First-principles data

According to rVV10, C2H8ClN (C2/m) has an atomic volume of 9.2 Å³ per atom.
According to PET-MAD-S 1.6 (machine-learned potential), Ta7W (Cmmm) (+2% uniaxial strain along [100]) has an atomic volume of 17.9 Å³ per atom.
According to r2SCAN, V3Se (I-42m) (on the lattice of V3S) has an average nearest-neighbor distance ⟨d_NN⟩ of 2.361 angstrom and a Se-site bond length averaged over the 8 nearest neighbours of 2.394 angstrom.
At the HSE06+BSE level, SrAgAsS4 (I-4) shows a lowest direct exciton binding energy of 0.765 eV and a lowest optically allowed excitonic transition energy of 2.348 eV.
According to MACE-MPA-0 (machine-learned potential), Ba4YSbSe8 (Cmmm) has a minimum optical phonon frequency ω_min at the Γ point (imaginary modes negative) of -49.48 cm^-1.
At the PET-OMAD-S (machine-learned potential) level, Ge3Si4C3 (Cm) shows an atomic volume of 14.2 Å³ per atom.
According to MS1, Gd4MnFe3Si4 (I-42m) (remark: doubtful) has a computed band gap of 0.00 eV.
According to PBEsol, Zr2Hf2C3N (R-3m) has a formation energy from the elements of -1.25 eV/atom.